Calculations on Zr-doped GaAs (F-43m, 3.4×10²⁰ cm⁻³, 1.56% of Ga sites substituted) (regularly spaced neutral dopants, constrained to the pristine r2SCAN cell, no SO coupling) with TASK on r2SCAN geometries (remark: not checked against measurements) yield a Zr-projected weight of the conduction-band edge of 0.0 % and a CBM spin splitting (minority − majority) of 0.005 eV.